Computed values

According to HSE06 hybrid DFT, oxygen vacancy near the a-ZrO2/a-SiO2 interface (1.3 Å into the amorphous ZrO2 from interface 2, at a site bonded to 3 Zr) (remark: one site in one model; one charge is only metastable; the glass itself may hold the carrier; the defect moves or rebonds away from this site; a nearby site is lower; a lower state of another sort isn't counted; a lower structure may be missing; this method missed its lab check; includes rebonding) has a Franck–Condon (vertical) transition level from charge +1 to +2, above E_v of a-ZrO2 of 2.25 eV and a configuration coordinate displacement ΔQ for the +2/+1 transition of 17.0 amu^½ Å.